Simulation summary

Calculations on MgRuAl$_{4}$ (space group No. 51) with r2SCAN yield a unscreened plasma energy of free electrons of 3.86 eV, a least unscreened plasma energy over polarisations of 3.66 eV, a lowest plasmon of 17.32 eV, a sunlight absorbed by an opaque piece of 44 %, a daylight through a 10 nm film of 14 % and a width of hyperbolic range of 0.00 eV.

With r2SCAN, we obtain for Ni$_{2}$TaSn (space group No. 194) a unscreened plasma energy of free electrons of 3.03 eV, a least unscreened plasma energy over polarisations of 2.86 eV, a lowest plasmon of 16.61 eV, a sunlight absorbed by an opaque piece of 49 %, a daylight through a 10 nm film of 18 % and a width of hyperbolic range of 0.00 eV.